At the PBE0-D3(BJ)//ωB97X-D3(BJ) level, the removal of one oxygen atom from an isolated CF$_{3}$OO molecule to leave CF$_{3}$O (parent molecule: trifluoromethylperoxyl radical) (remark: not checked against measurements) shows a bond dissociation energy at 0 K of 2.62 eV.

According to CCSD(T)//ωB97X-D3(BJ), the gas-phase dissociation InH2(NMe2) → InH(NMe2) + H (remark: not checked against measurements) has a bond dissociation energy at 0 K of 3.07 eV.

At the CCSD(T)//ωB97X-D3(BJ) level, the removal of one chlorine atom from an isolated GeCl$_{2}$I molecule to leave GeClI (remark: not checked against measurements) shows a bond dissociation energy at 0 K of 2.05 eV.

According to PBE0-D3(BJ)//ωB97X-D3(BJ), the removal of one hydrogen atom from an isolated GaH(OH)$_{2}$ molecule to leave Ga(OH)$_{2}$ (remark: not checked against measurements) has a bond dissociation energy at 0 K of 3.23 eV.

According to r2SCAN-D4//ωB97X-D3(BJ), the gas-phase dissociation SnH3(tBu) → SnH2(tBu) + H (remark: not checked against measurements) has a bond dissociation energy at 0 K of 3.07 eV.

According to PBE0-D3(BJ)//ωB97X-D3(BJ), the gas-phase dissociation AlH(NEtMe2) → AlH + NEtMe2 (remark: not checked against measurements) has a bond dissociation energy at 0 K of 0.78 eV.

At the CCSD(T)//ωB97X-D3(BJ) level, the gas-phase dissociation WMe3 → WMe2 + CH3 (remark: not checked against measurements) shows a bond dissociation energy at 0 K of 2.94 eV.

At the B2GP-PLYP-D3(BJ)//ωB97X-D3(BJ) level, the removal of one chlorine atom from an isolated PbOCl molecule to leave PbO (remark: not checked against measurements) shows a bond dissociation energy at 0 K of 1.61 eV.

At the ωB97M-V//ωB97X-D3(BJ) level, the gas-phase dissociation InMe2 → InMe + CH3 (remark: not checked against measurements) shows a bond dissociation energy at 0 K of 1.12 eV.

According to r2SCAN-D4//ωB97X-D3(BJ), the gas-phase dissociation ZnCl2(NMe3) → ZnCl2 + NMe3 (remark: not checked against measurements) has a bond dissociation energy at 0 K of 1.09 eV.

According to ωB97M-V//ωB97X-D3(BJ), the gas-phase dissociation Ta(NtBu)(NEt2)2 → Ta(NEt2)2 + NtBu (remark: not checked against measurements) has a bond dissociation energy at 0 K of 5.86 eV.

According to PBE0-D3(BJ)//ωB97X-D3(BJ), the gas-phase dissociation CH2Ph → Ph + CH2 (parent molecule: benzyl radical) (remark: not checked against measurements) has a bond dissociation energy at 0 K of 5.26 eV.